DFT results

MnTiSr2O6 (P4/mmm, #123), -1.6% equibiaxial strain in (001)
functional: PBE
remark: not the ground state
volume per atom: 12 A^3/atom